Computed values

Calculations on a beryllium–germanium defect pair (Be_Ga–Ge_Ga) in monoclinic gallium oxide (charge +1, spin 1/2, on the Ga site with 4 O at a mean 1.84 Å and the Ga site with 4 O at a mean 1.84 Å, about C1 symmetry, nucleus: Be with 4 O at 1.60 to 1.90 Å, part of the defect, 1.9 Å from the atom with the most spin) with r2SCAN on HSE06 geometries yield a ⁹Be Fermi contact parameter of 2.95 MHz, an axial component b of the beryllium-9 hyperfine tensor (A∥ = A_iso + 2b) of -1.00 MHz, a beryllium-9 nuclear quadrupole coupling constant (NQCC) of 1.01 MHz and a Voronoi spin population of the atom of -0.008 electrons.